## gaseous LaMe, name: methyllanthanum
ωB97M-V//ωB97X-D3(BJ) results
lanthanum 5d content of the orbital containing the added electron in the relaxed negative ion: 89 %
lanthanum 6s content of the orbital containing the added electron in the relaxed negative ion: 4 %
fraction of the relaxed anion's excess-electron orbital outside the occupied free-atom shells: 7 %
root-mean-square radius of the excess electron's orbital at the optimized anion geometry: 2.0 Å

## Al2O3 on In0.5Ga0.5As(001) with cation termination, As vacancy (charge +1; 1.9 Å into the In0.5Ga0.5As from the interface; nearest its centre are In at 2.3 Å, Ga at 2.6 Å and In at 3.1 Å) in a stack
PBEsol on HSE06 geometries results
remark: atoms' shifts narrowly missed their lab check; one small model of the interface; the alloy is an ordered stand-in
initial-state In 3d XPS shift produced by the defect at a single atomic site 2.3 Å from its center: -0.08 eV
initial-state Ga 2p XPS shift produced by the defect at a single atomic site 2.6 Å from its center: -0.66 eV
initial-state In 3d XPS shift produced by the defect at a single atomic site 3.1 Å from its center: 0.49 eV
initial-state O 1s XPS shift produced by the defect at a single atomic site 3.2 Å from its center: -0.06 eV
initial-state Ga 2p XPS shift produced by the defect at a single atomic site 3.2 Å from its center: 0.46 eV
initial-state O 1s XPS shift produced by the defect at a single atomic site 3.4 Å from its center: -1.34 eV